The (100) surface of lanthanum rhodium palladium phosphide LaRhPdP₂ [P4/nmm] (4.2 Å thick) was studied in DFT (PBEsol), where its work function equals 4.04 eV.

Within r2SCAN+SOC, the (100) surface of intermetallic SrMg₂PtGa [I4mm] (8.7 Å thick) is found to have a work function of 3.38 eV.